{"formula": "Co2Fe3O24P6V", "sg": "P1", "xc": "HSE06", "calculated energy gap [eV]": 2.1}
{"formula": "P5Sb", "sg": "P21/m", "xc": "HSE06", "calculated energy gap [eV]": 0.0}
{"formula": "Co2Ni5Pd2", "sg": "C2/m", "xc": "r²SCAN", "calculated energy gap [eV]": 0.0}
{"formula": "Suzuki-type Cl8Li6V", "xc": "GW (G0W0 from r2SCAN)", "calculated energy gap [eV]": 5.1}
{"formula": "Ti3GeC2", "sg": "P63/mmc", "xc": "HSE06", "calculated energy gap [eV]": 0.0, "measured": "band gap 0 eV (MAX phase, a metal, no gap)"}
{"formula": "CsPS4Zn", "sg": "P21/m", "xc": "r2SCAN+rVV10", "calculated energy gap [eV]": 2.6}
{"formula": "NiSiSr", "sg": "Pnma", "xc": "r²SCAN", "calculated energy gap [eV]": 0.0}
{"formula": "F6NaPbV", "sg": "P-31c", "xc": "r2SCAN+U", "calculated energy gap [eV]": 1.8}
{"formula": "C6Cs2FeN6Na", "sg": "P21/c", "xc": "HSE06", "calculated energy gap [eV]": 3.1}
{"formula": "BaK2O8S2", "sg": "R-3m", "xc": "HSE06", "calculated energy gap [eV]": 7.8}
{"formula": "Ce2SnH2", "sg": "I4/mmm", "xc": "r²SCAN", "calculated energy gap [eV]": 0.0}
{"formula": "HfPt4Sb4Ti2", "sg": "I-42m", "xc": "r²SCAN", "calculated energy gap [eV]": 1.0}